Calculated properties

With r2SCAN+D3(BJ)-ATM, we obtain for a Nb5IrRh4(110) slab [P4/mmm, no. 123] (8.0 Å slab) a vacuum work function of 4.39 eV.
Calculations on a Mg2TiAu3(101) slab [P4/mmm, no. 123] (9.1 Å slab) with DFT (PBEsol) yield a vacuum work function of 3.99 eV.
With DFT (PBEsol), we obtain for the (010) surface of In5Se [Cm] (7.7 Å film) (remark: doubtful: the cells may differ in a second way, such as a distortion that only some of them made, so their differences needn't come from the stated change) a vacuum work function of 4.10 eV.
Calculations on a (001) film of Rh3Ni4 (about 12 Å thick ({100} on the underlying cubic axes)) with r2SCAN meta-GGA (remark: doubtful) yield a vacuum work function of 5.08 eV.
Calculations on a Fe2Zr2CSi2(100) slab [C2/m, no. 12] (4.0 Å slab) with MVS yield a vacuum work function of 4.04 eV.
Calculations on a EuNiGe3(100) slab [I4mm, no. 107] (4.3 Å slab) with DFT (PBEsol) yield a vacuum work function of 4.22 eV.
With HSEsol+SOC, we obtain for a (100) film of TaWMo (about 13 Å thick, with Co for the outermost Mo) a vacuum work function of 3.96 eV.
Calculations on the (110) surface of Pd4AgO8 [C2/m] (15.6 Å film) with HSE06 hybrid DFT yield a vacuum work function of 7.12 eV.
With r2SCAN meta-GGA, we obtain for the (110) surface of MgHfPtZn [F-43m] (9.1 Å film) a vacuum work function of 4.16 eV.
Calculations on a sheet of TiMnS4 [P2/m] (2 layers) with DFT-LDA yield a vacuum work function of 6.09 eV.
With r2SCAN meta-GGA, we obtain for an IrCo(11-20) slab [P-6m2, no. 187] (4.0 Å slab) (remark: doubtful: the run may have ended in a false, metastable or unconverged electronic or spin state) a vacuum work function of 4.62 eV.
With r2SCAN meta-GGA, we obtain for a CaNbB4(11-20) slab [P6/mmm, no. 191] (7.7 Å slab) a vacuum work function of 3.47 eV.
With DFT (PBEsol), we obtain for the (001) surface of PtNi2 [Cmcm] (9.2 Å film) a vacuum work function of 5.30 eV.
With r2SCAN+SOC, we obtain for a body-centered cubic gold(311) slab (9.3 Å slab) a vacuum work function of 5.23 eV. In experiments on Au (fcc (A1), Fm-3m), the work function is 4.9 eV.
Calculations on a slab model of the (001) surface of AuSn4 (thickness of about 10 Å, with substitution of the outermost Sn by Ag) with optB86b-vdW yield a vacuum work function of 4.41 eV.
Calculations on a slab model of the (100) surface of Hf3Al2 (thickness of about 11 Å, with substitution of the outermost Al by In) with r2SCAN meta-GGA yield a vacuum work function of 3.91 eV.